Computed values

O vacancy near the o-Hf0.5Zr0.5O2(100)/a-Al2O3 interface, 5.8 Å into the orthorhombic Hf0.5Zr0.5O2 from interface 2, at a site bonded to 2 Hf + 1 Zr; DFT-HSE06 (remark: one site in one model; this method missed its lab check); isotropic Zr-91 hyperfine coupling of the atom with the most spin (charge state +1) -82.1 MHz